DFT results

Q: What does DFT (r2SCAN) give for UGa (P-6m2) (remark: doubtful)?
A: The ΔH_f is -0.16 eV per atom.

Task: estimate the MACE-MPA-0 (machine-learned potential) result for MoWRh2Co4 (Amm2).
Answer: ΔH_f -0.09 eV per atom

Task: estimate the DFT (r2SCAN) result for Sc3Cu2Hg (P4/mmm).
Answer: ΔH_f -0.36 eV per atom

Task: estimate the PBEsol+D3 result for magnesium orthosilicate (P-3m1) (remark: doubtful: it includes the strain energy of another functional's geometry).
Answer: ΔH_f -2.86 eV per atom
In experiments on Mg2SiO4 (forsterite, Pnma), the formation enthalpy is -2171.8 kJ/mol (298.15 K).

Q: What does hybrid DFT (HSE06) give for La2MnIr4As3 (P-4m2) (remark: not the ground state; doubtful: it includes the strain energy of another functional's geometry)?
A: The ΔH_f is -0.89 eV per atom.

Task: estimate the MS-B86bl result for Hf4TeSe3 (P1) (remark: doubtful: it includes the strain energy of another functional's geometry).
Answer: ΔH_f -0.99 eV per atom

Q: What does HSE06+D3(BJ) give for AsOF (P21)?
A: The ΔH_f is -1.63 eV per atom.

Task: estimate the PET-OMat-S (machine-learned potential) result for Ti2V2CN3 (Cmmm).
Answer: ΔH_f -1.25 eV per atom

Q: What does WC give for MoTiSiC3 (P3m1) (remark: doubtful: it includes the strain energy of another functional's geometry)?
A: The ΔH_f is 0.12 eV per atom.

Task: estimate the DFT (r2SCAN) result for CaMg2CdTe3Se (Cmcm).
Answer: ΔH_f -1.11 eV per atom

Task: estimate the hybrid DFT (HSE06) result for Ca3Cd2Ge4 (C2/m) (remark: doubtful: it includes the strain energy of another functional's geometry).
Answer: ΔH_f -0.45 eV per atom

Task: estimate the MACE-MPA-0 (machine-learned potential) result for GaB4P4Sb (Imm2).
Answer: ΔH_f -0.11 eV per atom

Task: estimate the DFT (LDA) result for C6H5BrN2 (P-1).
Answer: ΔH_f -0.13 eV per atom

Q: What does r2SCAN+rVV10+SOC give for Si4H8N2S2 (C2/c)?
A: The ΔH_f is -0.22 eV per atom.

Task: estimate the DFT (r2SCAN) result for Fe4IrCoSi2 (P-4m2).
Answer: ΔH_f -0.35 eV per atom

Task: estimate the PET-OMat-S (machine-learned potential) result for AlAu5P (P4/mmm).
Answer: ΔH_f -0.02 eV per atom

Task: estimate the DFT (PBEsol) result for RbCaSbBr6 (P-31m).
Answer: ΔH_f -1.46 eV per atom

Q: What does WC give for Zr3CrIn2C2 (P3m1) (remark: doubtful: it includes the strain energy of another functional's geometry)?
A: The ΔH_f is -0.57 eV per atom.

Q: What does DFT (r2SCAN) give for Ru3Co2Al5 (R-3m) (remark: doubtful: it includes the strain energy of another functional's geometry)?
A: The ΔH_f is -0.67 eV per atom.

Task: estimate the hybrid DFT (HSE06) result for TlCdCrI6 (P312) (remark: doubtful: it includes the strain energy of another functional's geometry).
Answer: ΔH_f -0.74 eV per atom

Q: What does DFT (r2SCAN) give for Co3Zn2Ge (P-3m1)?
A: The ΔH_f is -0.03 eV per atom.

Q: What does SCAN give for MnGa2 (P4/mmm) (remark: doubtful: it includes the strain energy of another functional's geometry)?
A: The ΔH_f is -0.18 eV per atom.

Task: estimate the DFT (r2SCAN) result for FeMn2PtNi4 (Pmmm) (remark: not the ground state).
Answer: ΔH_f -0.25 eV per atom

Task: estimate the DFT (PBEsol) result for Ti3Ni5Al2 (P4/mmm).
Answer: ΔH_f -0.49 eV per atom

Q: What does PET-OMAD-S (machine-learned potential) give for In5AlP4Sb2 (Cm)?
A: The ΔH_f is -0.15 eV per atom.

Task: estimate the DFT (r2SCAN) result for Pd2InPb3 (Fmm2).
Answer: ΔH_f -0.27 eV per atom

Q: What does rVV10 give for C18H10Cl2O2S2 (P-1)?
A: The ΔH_f is -0.20 eV per atom.

Q: What does TPSS give for Cd7ZnS6Se2 (P3m1) (remark: doubtful: it includes the strain energy of another functional's geometry)?
A: The ΔH_f is -0.62 eV per atom.

Task: estimate the DFT (LDA) result for SnC2O4 (C2/c) (remark: doubtful: it includes the strain energy of another functional's geometry).
Answer: ΔH_f -1.38 eV per atom

Task: estimate the DFT (PBEsol) result for Au3SiTe4 (I-42m) (remark: doubtful).
Answer: ΔH_f 0.00 eV per atom

Task: estimate the BEEF-vdW result for Ca2Pd3Ga (R-3m).
Answer: ΔH_f -0.77 eV per atom

Q: What does LAK give for LaCdPb (P63mc)?
A: The ΔH_f is -0.47 eV per atom.